DFT results

La2 Ni9 Zn1 (#65) by r²SCAN -> field gradient Vzz (La) 7.29 ×10²¹ V/m², field gradient's asymmetry (La) 0.07, quadrupole coupling size (La) 36.3 MHz, highest NQR line (La) 7.78 MHz, field gradient Vzz (Zn) 7.23 ×10²¹ V/m², field gradient's asymmetry (Zn) 0.83
C3 Sc2 W2 (#12) by r²SCAN (remark: metallic, and in good metals electrons carry most of the heat) -> bulk over shear modulus 1.38, longitudinal sound speed 6.19 km/s, transverse sound speed 3.76 km/s, mean sound speed 4.15 km/s, Debye temperature 527 K, minimum lattice thermal conductivity 1.4 W/(m K)
Ag1 Lu1 Sn1 (#189) by r²SCAN -> interband ε2 (3 eV) 19, interband ε2 (5 eV) 6.7
Ca1 K2 Pa1 Se4 (#10) by r2SCAN+rVV10 -> band centre from the valence band top (filled shells, Se 4p) -2.80 eV
P1 Si1 Y2 (#63) by r²SCAN -> mean Bader charge (Y) 1.70 e, mean Bader charge (Si) -1.42 e, mean Bader charge (P) -1.98 e
HfIrGe (P-62m) by r²SCAN -> permittivity at 633 nm (ε1) 13, permittivity at 633 nm (ε2) 18
Rh1 Sc2 Zn1 (#225) by r²SCAN -> wavelength (dip in reflectance) 560 nm, reflectance (dip in reflectance) 30 %
eta2-CuAl by r²SCAN -> nearest neighbours (Cu–Al) 2.38 Å
Au2 K2 O1 Rb2 (#71) by r²SCAN -> mean Bader basin volume (Rb) 28.2 Å³, mean Bader basin volume (K) 23.7 Å³, mean Bader basin volume (Au) 50.4 Å³, mean Bader basin volume (O) 21.4 Å³
Ge1 Pt2 Sr1 (#62) by r²SCAN -> mean Bader basin volume (Sr) 17.0 Å³, mean Bader basin volume (Pt) 23.6 Å³, mean Bader basin volume (Ge) 15.4 Å³
NiAuAs4 (P21/c) by r²SCAN -> elastic constant (C44) 46.7 GPa, elastic constant (C55) 46.5 GPa, elastic constant (C66) 47.0 GPa, elastic constant (C15) -0.9 GPa, elastic constant (C25) 0.1 GPa, elastic constant (C35) 5.6 GPa
Fe4CoAl5 (P4/mmm) by r²SCAN (remark: metallic, and in good metals electrons carry most of the heat) -> bulk over shear modulus 1.48, longitudinal sound speed 6.98 km/s, transverse sound speed 4.17 km/s, mean sound speed 4.61 km/s, Debye temperature 595 K, minimum lattice thermal conductivity 1.6 W/(m K)